| formula | symmetry | theory | volume [Å³/atom] |
|---|---|---|---|
| AuRhGeS4 | Imma | PBEsol | 18.2 |